According to r²SCAN, interstitial nickel in bixbyite diindium trioxide (net charge: +2, number of unpaired electrons: 2) has an on-site force constant of Ni (softest direction) of 10.9 eV/Å², an on-site force constant of Ni (intermediate direction) of 10.9 eV/Å² and an on-site force constant of Ni (stiffest direction) of 11.0 eV/Å².